Relaxed structures from a DFT study of Mo on Si's site at the Si core of the 90° Shockley partial in SiC (F-43m)

They can include metastable forms and reference structures, such as a clean host or a free molecule. Learned potentials proposed many of the starting structures, and made any amorphous part.

The defect in the dipole's cell (C288MoSi287, net moment 2 μB), relaxed in r2SCAN:
576
Lattice="15.0888 -15.1411 0.0158 16.9147 15.1411 -0.0209 0 0 12.3218" pbc="T T T"
Si 17.448 -12.28 0.011
C 12.054 -10.418 0.011
Si 13.836 -9.78 0.01
C 8.446 -7.879 0.018
C 13.826 -7.885 0.007
Si 15.61 -7.254 0.006
C 15.651 -5.364 0.006
C 20.929 -5.38 0.006
Si 22.701 -4.787 0.022
Si 6.602 -4.67 0.013
Si 12.104 -4.72 0.003
Si 17.437 -4.732 0.003
C 22.755 -2.901 0.024
C 27.843 -2.919 0.008
C 6.422 -2.783 0.008
C 12.224 -2.827 0.003
C 17.547 -2.844 0.001
Si 2.86 -2.19 0.011
Si 14.055 -2.2 0.003
C 2.601 -0.302 0.031
C 14.301 -0.315 0.004
Si 0.799 0.323 0.004
Si 5.981 0.408 0.012
C 16.279 2.212 -0.002
C 27.265 2.157 0.006
Si 18.081 2.844 -0.006
Si 29.041 2.828 -0.006
Si 12.818 2.89 -0.001
C 18.153 4.735 0.001
C 23.549 4.685 0.029
C 12.863 4.757 0.004
Si 25.352 5.332 0.005
Si 14.626 5.374 0.002
Si 19.95 5.357 0.005
C 9.338 7.239 -0.003
C 14.634 7.252 0.006
C 19.966 7.255 0.003
Si 11.102 7.849 0.019
Si 16.398 7.887 0
Si 21.756 7.893 0.008
C 11.08 9.712 0.047
C 16.36 9.773 -0.004
C 21.729 9.794 -0.003
Si 12.826 10.353 0.005
Si 18.123 10.41 -0.007
C 18.02 12.299 -0.015
Si 14.467 12.906 -0.017
Si 10.906 0.475 0.128
Si 23.544 2.758 0.065
Si 24.524 -2.325 0.17
C 25.056 -0.5 0.606
Si 8.786 0.487 1.15
C 26.589 -0.495 1.317
C 13.048 -12.937 1.547
C 14.736 -10.407 1.549
C 20.023 -10.356 1.533
Si 16.503 -9.77 1.548
C 11.135 -7.893 1.55
C 16.492 -7.883 1.546
C 21.775 -7.881 1.537
Si 12.934 -7.258 1.549
Si 23.546 -7.295 1.549
Si 18.262 -7.248 1.544
C 12.975 -5.356 1.55
C 18.295 -5.367 1.543
C 7.557 -5.289 1.549
Si 20.07 -4.752 1.545
Si 9.392 -4.696 1.53
Si 14.781 -4.73 1.547
C 20.154 -2.868 1.54
Si 16.708 -2.203 1.54
C 22.174 -0.381 1.489
C 16.942 -0.317 1.526
Si 18.765 0.313 1.498
Si 30.167 0.311 1.512
C 3.247 2.236 1.534
C 13.647 2.218 1.54
C 18.962 2.201 1.528
C 8.446 2.315 1.464
Si 15.425 2.849 1.54
Si 20.796 2.807 1.534
Si 4.966 2.919 1.519
Si 10.196 2.94 1.523
C 15.494 4.736 1.542
C 20.847 4.712 1.543
C 26.244 4.667 1.54
C 10.217 4.79 1.536
Si 6.693 5.404 1.507
Si 11.986 5.377 1.544
Si 17.274 5.369 1.541
C 17.289 7.259 1.541
C 22.668 7.256 1.55
Si 13.746 7.87 1.547
Si 19.07 7.893 1.54
C 13.711 9.747 1.549
C 19.037 9.789 1.536
Si 15.459 10.394 1.537
Si 20.817 10.437 1.536
C 15.365 12.279 1.525
Si 17.102 12.93 1.525
C 16.879 14.821 1.519
Si 14.809 -12.296 1.551
Si 11.133 -9.808 1.553
Si 7.546 -7.227 1.559
C 23.543 -5.447 1.559
Si 25.292 -4.84 1.625
C 3.799 -2.808 1.565
C 9.533 -2.797 1.56
C 14.895 -2.838 1.55
Si 21.928 -2.272 1.553
Si 26.964 -2.331 1.555
Si 11.394 -2.162 1.552
Si 5.576 -2.125 1.572
C 11.758 -0.301 1.59
C 5.303 -0.24 1.615
Si 13.504 0.328 1.559
Si 3.459 0.351 1.567
Si 26.267 2.727 1.552
Si 22.654 5.332 1.568
C 11.987 7.24 1.556
C 25.263 -2.997 1.715
C 24.383 2.108 1.657
Si 23.921 0.233 1.869
C 9.088 -0.282 2.892
Si 8.624 -2.112 3.045
C 29.273 -0.338 3.011
Si 21.343 0.27 3.019
Si 27.398 0.264 2.964
Si 7.574 2.947 3.012
C 7.577 4.801 3.04
C 15.708 -12.926 3.09
Si 17.456 -12.283 3.093
C 12.05 -10.426 3.09
C 17.391 -10.399 3.088
Si 13.834 -9.784 3.088
Si 19.145 -9.755 3.082
C 8.444 -7.883 3.097
C 13.826 -7.89 3.087
C 19.13 -7.884 3.083
Si 15.61 -7.257 3.086
Si 20.895 -7.273 3.08
Si 10.245 -7.245 3.092
C 15.652 -5.367 3.085
C 20.905 -5.415 3.084
C 10.276 -5.329 3.089
Si 22.671 -4.846 3.091
Si 12.097 -4.713 3.094
Si 17.437 -4.734 3.083
Si 6.655 -4.63 3.092
C 22.679 -3.02 3.089
C 27.845 -2.905 3.103
C 12.206 -2.814 3.115
C 17.544 -2.846 3.081
C 6.649 -2.661 3.086
Si 2.852 -2.195 3.094
Si 14.049 -2.195 3.099
Si 19.332 -2.222 3.077
C 2.608 -0.304 3.091
C 14.302 -0.309 3.112
C 19.55 -0.334 3.056
Si 0.812 0.324 3.072
Si 10.861 0.345 3.09
Si 16.109 0.324 3.085
C 11.013 2.234 3.059
C 16.286 2.212 3.078
C 21.659 2.158 3.096
C 27.24 2.162 3.065
C 5.815 2.359 3.066
Si 18.088 2.842 3.073
Si 29.03 2.817 3.061
Si 12.788 2.852 3.075
C 12.845 4.732 3.083
C 18.159 4.736 3.078
C 23.546 4.683 3.129
Si 25.352 5.329 3.087
Si 9.34 5.396 3.072
Si 14.617 5.361 3.082
Si 19.957 5.361 3.082
C 9.337 7.25 3.081
C 14.627 7.243 3.085
C 19.977 7.267 3.08
Si 11.106 7.844 3.101
Si 16.394 7.882 3.081
Si 21.772 7.91 3.085
C 11.09 9.697 3.129
C 16.357 9.769 3.077
C 21.763 9.835 3.075
Si 12.825 10.356 3.095
Si 18.12 10.407 3.074
C 18.014 12.296 3.068
Si 14.461 12.915 3.057
Si 6 0.509 3.21
Si 23.532 2.759 3.186
Si 24.358 -2.349 3.267
C 23.846 -0.514 3.731
Si 8.098 0.509 4.246
C 22.307 -0.501 4.404
C 26.731 -0.382 4.548
C 8.433 2.319 4.547
C 13.034 -12.941 4.623
Si 14.803 -12.301 4.628
C 14.733 -10.411 4.629
C 20.025 -10.36 4.63
Si 11.151 -9.787 4.632
Si 16.501 -9.773 4.627
C 11.146 -7.883 4.629
C 16.49 -7.887 4.626
C 21.777 -7.88 4.62
Si 12.941 -7.254 4.628
Si 18.259 -7.252 4.623
Si 23.546 -7.285 4.637
Si 7.545 -7.229 4.637
C 12.983 -5.359 4.627
C 18.291 -5.374 4.624
C 23.545 -5.43 4.644
C 7.553 -5.297 4.633
Si 20.064 -4.766 4.622
Si 9.373 -4.67 4.629
Si 14.786 -4.732 4.626
C 20.141 -2.892 4.62
C 3.804 -2.828 4.623
C 14.905 -2.843 4.629
C 9.414 -2.74 4.638
Si 21.911 -2.328 4.611
Si 26.958 -2.274 4.632
Si 16.711 -2.204 4.623
Si 5.574 -2.14 4.627
C 16.944 -0.318 4.621
Si 3.41 0.338 4.645
Si 13.439 0.338 4.646
Si 18.746 0.317 4.603
Si 30.146 0.307 4.571
C 3.248 2.232 4.621
C 13.636 2.22 4.62
C 18.95 2.207 4.617
Si 15.423 2.846 4.617
Si 20.776 2.822 4.621
Si 26.337 2.806 4.638
Si 4.973 2.913 4.619
Si 10.191 2.898 4.597
C 15.492 4.734 4.621
C 20.84 4.723 4.627
C 26.279 4.711 4.623
C 10.213 4.764 4.608
Si 22.647 5.344 4.649
Si 6.696 5.4 4.592
Si 11.982 5.367 4.625
Si 17.274 5.366 4.619
C 11.985 7.233 4.638
C 17.289 7.256 4.62
C 22.665 7.263 4.631
Si 13.746 7.865 4.627
Si 19.069 7.888 4.62
C 13.714 9.739 4.628
C 19.036 9.782 4.614
Si 15.459 10.395 4.616
Si 20.815 10.425 4.614
C 15.363 12.285 4.603
Si 17.102 12.931 4.604
C 16.879 14.823 4.585
Si 25.301 -4.828 4.683
C 25.277 -2.976 4.74
Si 11.311 -2.158 4.656
C 5.157 -0.278 4.679
C 11.576 -0.272 4.693
C 24.556 2.142 4.742
Si 24.987 0.259 4.954
C 7.82 -0.284 5.96
Si 21.516 0.261 6.048
Si 8.322 -2.138 6.096
C 19.639 -0.336 6.102
C 29.355 -0.341 6.126
Si 27.563 0.262 6.082
C 21.691 2.16 6.138
C 5.868 2.259 6.143
Si 7.583 2.934 6.099
C 7.576 4.79 6.126
Si 9.342 5.385 6.147
C 18.026 12.299 6.146
Si 14.465 12.906 6.144
C 15.703 -12.927 6.17
Si 17.452 -12.283 6.171
C 12.055 -10.421 6.172
C 17.391 -10.396 6.167
Si 13.836 -9.782 6.171
Si 19.144 -9.739 6.161
C 8.445 -7.879 6.179
C 13.828 -7.888 6.168
C 19.136 -7.867 6.163
Si 15.612 -7.256 6.167
Si 20.906 -7.253 6.16
Si 10.246 -7.245 6.166
C 15.654 -5.366 6.166
C 20.929 -5.38 6.166
C 10.281 -5.333 6.154
Si 22.702 -4.787 6.183
Si 6.602 -4.691 6.173
Si 12.1 -4.72 6.164
Si 17.439 -4.733 6.164
C 22.755 -2.901 6.185
C 27.842 -2.919 6.168
C 6.525 -2.8 6.168
C 12.209 -2.828 6.163
C 17.551 -2.844 6.161
Si 2.871 -2.193 6.172
Si 14.048 -2.199 6.163
Si 19.346 -2.22 6.153
C 2.606 -0.306 6.19
C 14.297 -0.315 6.164
Si 0.802 0.322 6.164
Si 16.097 0.324 6.152
Si 6.043 0.364 6.175
C 16.279 2.212 6.159
C 27.265 2.157 6.167
C 11.069 2.343 6.153
Si 18.081 2.844 6.155
Si 23.544 2.758 6.226
Si 29.041 2.826 6.155
Si 12.822 2.896 6.16
C 18.153 4.735 6.162
C 23.549 4.685 6.19
C 12.866 4.762 6.166
Si 25.352 5.333 6.166
Si 14.628 5.377 6.163
Si 19.95 5.357 6.166
C 9.339 7.24 6.157
C 14.635 7.254 6.167
C 19.967 7.256 6.163
Si 11.103 7.849 6.18
Si 16.399 7.888 6.161
Si 21.756 7.892 6.168
C 11.08 9.712 6.208
C 16.361 9.774 6.157
C 21.731 9.793 6.158
Si 12.825 10.353 6.166
Si 18.126 10.41 6.154
Si 24.524 -2.325 6.331
Si 10.913 0.497 6.298
C 25.055 -0.501 6.767
Si 8.81 0.506 7.326
C 26.588 -0.495 7.478
C 9.419 -2.734 7.6
C 8.444 2.319 7.625
C 13.048 -12.938 7.707
Si 14.809 -12.296 7.71
C 14.737 -10.407 7.709
C 20.026 -10.362 7.688
Si 11.133 -9.809 7.712
Si 16.504 -9.77 7.707
C 11.136 -7.895 7.706
C 16.493 -7.884 7.706
C 21.775 -7.88 7.697
Si 12.935 -7.259 7.708
Si 23.546 -7.295 7.71
Si 7.547 -7.227 7.722
Si 18.262 -7.248 7.704
C 12.978 -5.359 7.706
C 18.296 -5.367 7.704
C 23.543 -5.447 7.72
C 7.553 -5.292 7.711
Si 20.071 -4.752 7.706
Si 9.374 -4.665 7.669
Si 14.783 -4.732 7.705
C 20.155 -2.868 7.701
C 3.821 -2.809 7.717
C 14.899 -2.839 7.704
Si 21.928 -2.272 7.715
Si 26.964 -2.331 7.716
Si 11.354 -2.154 7.686
Si 16.71 -2.204 7.698
Si 5.608 -2.139 7.731
C 22.174 -0.381 7.65
C 11.758 -0.301 7.75
C 16.943 -0.317 7.686
Si 3.468 0.347 7.721
Si 13.504 0.327 7.719
Si 18.766 0.313 7.658
Si 30.167 0.31 7.671
C 3.253 2.232 7.692
C 13.647 2.218 7.701
C 18.962 2.201 7.689
Si 26.267 2.727 7.713
Si 15.425 2.85 7.701
Si 20.796 2.807 7.694
Si 4.974 2.91 7.673
Si 10.197 2.944 7.685
C 15.495 4.736 7.703
C 20.847 4.712 7.704
C 26.244 4.667 7.7
C 10.217 4.793 7.699
Si 22.654 5.332 7.729
Si 6.693 5.405 7.666
Si 11.987 5.378 7.705
Si 17.275 5.369 7.702
C 11.987 7.241 7.717
C 17.29 7.26 7.702
C 22.668 7.257 7.711
Si 13.746 7.871 7.708
Si 19.071 7.893 7.702
C 13.712 9.747 7.71
C 19.04 9.789 7.697
Si 15.46 10.394 7.697
Si 20.82 10.435 7.697
C 15.365 12.279 7.684
Si 17.101 12.93 7.683
C 16.878 14.821 7.677
Si 25.292 -4.84 7.786
C 5.323 -0.253 7.768
C 24.383 2.109 7.818
C 25.263 -2.997 7.876
Si 23.921 0.233 8.03
C 9.088 -0.273 9.061
Si 27.398 0.264 9.124
C 15.707 -12.926 9.248
C 12.051 -10.425 9.25
C 17.391 -10.399 9.246
Si 13.834 -9.784 9.248
Si 19.145 -9.754 9.239
C 13.827 -7.889 9.247
C 19.131 -7.884 9.242
Si 15.611 -7.257 9.246
Si 20.895 -7.272 9.24
Si 10.244 -7.243 9.241
C 15.652 -5.367 9.245
C 20.906 -5.415 9.246
C 10.274 -5.322 9.222
Si 12.098 -4.712 9.243
Si 17.437 -4.734 9.243
C 12.208 -2.814 9.24
C 17.544 -2.846 9.24
Si 2.852 -2.194 9.245
Si 14.051 -2.194 9.243
Si 19.332 -2.222 9.238
Si 8.617 -2.1 9.166
C 2.606 -0.304 9.241
C 19.55 -0.333 9.217
C 29.273 -0.337 9.171
Si 0.81 0.324 9.228
Si 16.111 0.324 9.245
Si 21.343 0.27 9.179
C 11.013 2.235 9.221
C 16.287 2.212 9.238
C 27.241 2.163 9.226
C 5.811 2.364 9.226
Si 18.088 2.843 9.234
Si 29.03 2.817 9.221
Si 12.788 2.852 9.237
Si 7.569 2.954 9.17
C 12.845 4.733 9.244
C 18.16 4.737 9.239
C 7.575 4.807 9.2
Si 25.352 5.329 9.248
Si 9.34 5.398 9.234
Si 14.617 5.361 9.243
Si 19.957 5.361 9.244
C 14.627 7.243 9.246
C 9.337 7.251 9.243
C 19.978 7.268 9.242
Si 16.395 7.882 9.242
Si 21.772 7.911 9.247
C 16.357 9.769 9.238
C 21.764 9.836 9.238
Si 18.12 10.407 9.235
C 18.014 12.296 9.222
Si 14.461 12.915 9.217
Si 17.455 -12.282 9.25
C 8.445 -7.882 9.258
Si 22.671 -4.846 9.253
Si 6.655 -4.628 9.258
C 22.678 -3.02 9.25
C 27.845 -2.905 9.263
C 6.649 -2.658 9.261
C 14.307 -0.309 9.269
Si 10.865 0.345 9.252
C 21.659 2.159 9.257
Si 23.533 2.759 9.347
C 23.546 4.684 9.29
Si 11.106 7.845 9.263
C 11.09 9.697 9.29
Si 12.825 10.356 9.255
Si 24.358 -2.349 9.428
Si 5.989 0.513 9.366
C 23.846 -0.514 9.892
Si 8.074 0.527 10.398
C 22.307 -0.501 10.565
C 9.518 -2.782 10.686
C 26.732 -0.381 10.709
Si 30.147 0.308 10.731
C 8.428 2.332 10.702
C 16.88 14.825 10.743
C 13.034 -12.94 10.783
Si 14.803 -12.301 10.788
C 14.732 -10.41 10.789
C 20.022 -10.352 10.788
Si 11.151 -9.785 10.79
Si 16.501 -9.773 10.787
C 11.145 -7.88 10.784
C 16.489 -7.886 10.787
C 21.777 -7.879 10.782
Si 12.94 -7.252 10.786
Si 18.259 -7.252 10.783
Si 23.546 -7.285 10.798
Si 7.545 -7.228 10.8
C 12.981 -5.356 10.783
C 18.29 -5.374 10.785
C 23.545 -5.43 10.806
C 7.555 -5.291 10.795
Si 20.064 -4.766 10.784
Si 25.301 -4.828 10.845
Si 9.385 -4.695 10.774
Si 14.784 -4.731 10.784
C 20.14 -2.892 10.782
C 3.783 -2.825 10.776
C 14.901 -2.842 10.783
Si 21.91 -2.328 10.772
Si 26.958 -2.274 10.793
Si 11.363 -2.16 10.791
Si 16.71 -2.203 10.781
Si 5.542 -2.122 10.789
C 5.13 -0.262 10.829
C 11.594 -0.275 10.846
C 16.945 -0.317 10.781
Si 3.393 0.344 10.799
Si 13.447 0.339 10.805
Si 18.746 0.317 10.764
C 3.239 2.237 10.78
C 13.637 2.219 10.781
C 18.95 2.207 10.778
Si 15.424 2.847 10.778
Si 20.776 2.822 10.782
Si 26.337 2.807 10.799
Si 4.961 2.925 10.776
Si 10.187 2.898 10.758
C 15.492 4.734 10.782
C 20.84 4.723 10.788
C 26.279 4.711 10.783
C 10.213 4.764 10.77
Si 22.648 5.344 10.811
Si 6.694 5.402 10.754
Si 11.981 5.367 10.787
Si 17.274 5.366 10.78
C 11.985 7.232 10.799
C 17.288 7.256 10.781
C 22.666 7.263 10.792
Si 13.745 7.865 10.788
Si 19.069 7.889 10.782
C 13.714 9.739 10.789
C 19.034 9.782 10.775
Si 15.459 10.395 10.777
Si 20.812 10.429 10.776
C 15.364 12.285 10.763
Si 17.102 12.932 10.762
C 25.278 -2.976 10.901
C 24.556 2.142 10.903
Si 24.988 0.259 11.115
C 7.715 -0.178 12.115
Si 21.516 0.261 12.209
Si 27.564 0.262 12.243
C 15.7 -12.925 12.331
C 17.39 -10.394 12.329
Si 19.143 -9.737 12.323
C 19.136 -7.865 12.324
Si 20.906 -7.253 12.322
Si 10.249 -7.25 12.327
C 10.286 -5.342 12.314
Si 19.343 -2.219 12.314
Mo 8.419 -2.137 12.275
C 19.638 -0.336 12.263
C 29.356 -0.341 12.287
Si 16.099 0.323 12.313
C 21.691 2.16 12.299
C 5.843 2.29 12.305
C 11.063 2.328 12.312
Si 7.575 2.931 12.262
C 7.573 4.789 12.288
Si 9.34 5.384 12.308
